Calculated properties

formula & space group & method & remark & La$_2$ScTl$_9$–Y$_2$ScTl$_9$ mixing energy (P$\bar{3}$m1 endmembers as reference) [meV atom⁻¹] \\
\hline
LaYScTl$_9$ & P3m1, No. 156 & LDA & doubtful: it includes the strain energy of another functional's geometry & 1.553 \\